When tetragonal LiFe4As4 in P4mm is calculated with r²SCAN, the volume is 19.8 Å³ per atom.
We ran r²SCAN on orthorhombic Ag4P2O7 in Fmm2 and found that its calculated smallest valence-to-conduction band separation at the same k-point is 1.51 eV.
We ran PBEsol against the same mixture on rhombohedral Li10Cu2BN5 in R-3m (compare: mixture) and found that its formation energy with respect to competing phases (PBEsol) is 45 meV per atom.
When tetragonal HgSi2S5 in I-4 is calculated with PBE, the volume is 45.4 Å³ per atom.
We ran r²SCAN+rVV10 on triclinic W3Se2Br12 in P-1 and found that its calculated band gap is 0.45 eV.
When hexagonal La2Fe5Ni12 in P6_3/mmc is calculated with r²SCAN, the volume is 13.2 Å³ per atom.
We ran PBEsol on rhombohedral Ba3Tm4O9 in R3 and found that its calculated density is 8.00 g/cc.
We ran PBE, unrelaxed on tetragonal ScCoSn in P4_2/mmc and found that its PBE average altermagnetic splitting is 0.000 eV, its max. AM spin splitting (DFT-PBE) is 0.00 eV, its PBE transport spin polarisation along the most favourable direction is 0.0 % and its max. site magmom (PBE) is 0.00 μB.